Computed values

Crystal	Symmetry	Functional	Result
trifluoroborane (BF3)	P3121	r²SCAN+D4	lattice energy 33.0 kJ/mol
hydrogen chloride (HCl)	Cmc21	r²SCAN+rVV10	lattice energy 29.1 kJ/mol
seleninyl bromide (SeOBr2)	Pmn21	r²SCAN+D4	lattice energy 68.6 kJ/mol; lattice energy without the dispersion term 39.9 kJ/mol
AsClF4	Pmmn	rev-vdW-DF2	lattice energy 33.5 kJ/mol
AuTaCl7	P1	r²SCAN+D4	lattice energy 135.4 kJ/mol; lattice energy without the dispersion term 44.7 kJ/mol
gallium triiodide (GaI3)	P21/c	r²SCAN+D4	lattice energy 107.6 kJ/mol
HgCH3Cl	P21/m	r²SCAN+D4	lattice energy 71.4 kJ/mol
TCCA (C3O3N3Cl3)	Cm	r²SCAN+D4	lattice energy 102.0 kJ/mol; lattice energy without the dispersion term 59.0 kJ/mol
As2P12Se6	P1	r²SCAN+D4	lattice energy 218.7 kJ/mol
AuAsF8	P-1	r²SCAN+D4	lattice energy 154.6 kJ/mol
SiH2Br2	Aea2	r²SCAN+D4	lattice energy 35.6 kJ/mol
TaAsF8	P1	r²SCAN+D4	lattice energy 84.4 kJ/mol
C4O2S4	P21/c	r²SCAN+D4	lattice energy 96.4 kJ/mol
trichloroborane (BCl3)	P63/m	optB86b-vdW	lattice energy 56.4 kJ/mol
PtCOI2	C2/c	r²SCAN+D4	lattice energy 116.6 kJ/mol
InI2Br	C2/m	r²SCAN+rVV10	lattice energy 99.4 kJ/mol
selenium monobromide (Se2Br2)	Aea2	r²SCAN+rVV10	lattice energy 87.6 kJ/mol; lattice energy without the dispersion term 38.7 kJ/mol
ReNClF5	P21/m	r²SCAN+rVV10	lattice energy 90.6 kJ/mol
HgC2H6	P21/c	r²SCAN+D4	lattice energy 50.1 kJ/mol
BHF2	P41212	r²SCAN+D4	lattice energy 27.2 kJ/mol